First-principles data

r²SCAN gives L12 PdCu₃ (No. 221) (+2% biaxial strain parallel to (111), zero out-of-plane strain) a DOS within ~0.2 eV of E_F of 0.343 states/eV per atom, a mean magnitude of the group velocity on the Fermi surface of 6.900 10⁵ m/s, a strain energy E_s of 11.42 meV atom⁻¹ and an average in-plane stress (tensile positive) of 6.872 GPa.
vdW-DF gives Mo₄CoPtNi₂ (No. 123) (constrained to the Fe₄CoPtNi₂ lattice) a DOS within ~0.2 eV of E_F of 0.828 states/eV per atom.
vdW-DF-cx predicts that Zr2Mo3C3Sn2 (P3m1) has a DOS within ~0.2 eV of E_F of 0.657 states/eV per atom.
PBE predicts that GeZnO₂ (No. 129) (constrained to the SnZnO₂ lattice) has a DOS within ~0.2 eV of E_F of 0.107 states/eV per atom.
PBEsol predicts that CuAsF₄ (No. 65) (remark: doubtful) has a DOS within ~0.2 eV of E_F of 0.408 states/eV per atom.
rVV10 gives InGa₄AsSb₄ (No. 160) (remark: doubtful) a DOS within ~0.2 eV of E_F of 0.061 states/eV per atom.
LDA predicts that NbWTe₄ (No. 187) (-3% biaxial strain parallel to (0001), zero out-of-plane strain) has a DOS within ~0.2 eV of E_F of 0.667 states/eV per atom.
r²SCAN predicts that RuIr2Si6 (P-3m1) has a DOS within ~0.2 eV of E_F of 0.443 states/eV per atom.
PBE gives LiAg₃Pd₂H₄ (No. 38) (+2% [100] uniaxial strain, lateral dimensions fixed) a DOS within ~0.2 eV of E_F of 0.130 states/eV per atom, a strain energy E_s of 1.094 meV atom⁻¹ and a tension-positive uniaxial stress of 1.764 GPa.
PBE predicts that Pb2ZrNbO6 (P4/mmm) (-2.4% uniaxial strain along [100]) has a DOS within ~0.2 eV of E_F of 0.377 states/eV per atom.
r²SCAN gives KRbCu2O3 (R-3m) (at 3 GPa) a DOS within ~0.2 eV of E_F of 0.505 states/eV per atom.
PBE predicts that TlSbGe₂N₄ (No. 82) has a DOS within ~0.2 eV of E_F of 0.465 states/eV per atom.
r2SCAN+rVV10 predicts that Ti₂AlN₃ (No. 164) (under an applied pressure of 8 GPa) has a DOS within ~0.2 eV of E_F of 0.246 states/eV per atom.
LAK gives OsNi₂Si (No. 225) a DOS within ~0.2 eV of E_F of 0.827 states/eV per atom and a mean magnitude of the group velocity on the Fermi surface of 2.419 10⁵ m/s.
PBE predicts that Ba₂TiRuO₆ (No. 123) ((100) biaxial strain, ε = +1.5%) has a DOS within ~0.2 eV of E_F of 0.382 states/eV per atom, a spin polarisation in the vicinity of the Fermi level of 16.98 %, a strain energy E_s of 4.423 meV atom⁻¹ and an average in-plane stress (tensile positive) of 3.704 GPa.
optB88-vdW predicts that Cu₂SeTe (No. 187) has a DOS within ~0.2 eV of E_F of 0.577 states/eV per atom and a mean magnitude of the group velocity on the Fermi surface of 6.253 10⁵ m/s.
PBE predicts that Ba₂MnReSb₄ (No. 119) (ε_[110] = +0.75%, uniaxial) has a DOS within ~0.2 eV of E_F of 0.568 states/eV per atom, a spin polarisation in the vicinity of the Fermi level of -4.54 %, a maximum site-projected spin moment of 3.282 μB, a strain energy E_s of 0.399 meV atom⁻¹ and a tension-positive uniaxial stress of 0.572 GPa.
LDA gives TiNbGe₂ (No. 65) (under an applied pressure of 5 GPa) a DOS within ~0.2 eV of E_F of 0.530 states/eV per atom and a mean magnitude of the group velocity on the Fermi surface of 4.236 10⁵ m/s.
PBEsol predicts that Ti₂CN (No. 166) (shear strain of +6.75% between the [0001] and [112̄0] directions) has a DOS within ~0.2 eV of E_F of 0.319 states/eV per atom, a mean magnitude of the group velocity on the Fermi surface of 6.043 10⁵ m/s, a strain energy E_s of 30.16 meV atom⁻¹ and a shear stress τ of 14.82 GPa.
PBE predicts that Li2AuP (P63/mmc) (+1.2% biaxial strain in the (0001) plane) has a DOS within ~0.2 eV of E_F of 0.075 states/eV per atom.
PBE gives Ag (No. 225) (remark: doubtful) a DOS within ~0.2 eV of E_F of 0.275 states/eV per atom.
optB88-vdW gives TaSSe (No. 187) (under an applied pressure of 1 GPa) a DOS within ~0.2 eV of E_F of 0.810 states/eV per atom.
RPBE predicts that BaMgBiCl (No. 129) (under an applied pressure of 1 GPa) has a DOS within ~0.2 eV of E_F of 0.234 states/eV per atom.
r²SCAN gives Ti₃MoSi₃Ge (No. 25) a DOS within ~0.2 eV of E_F of 0.540 states/eV per atom.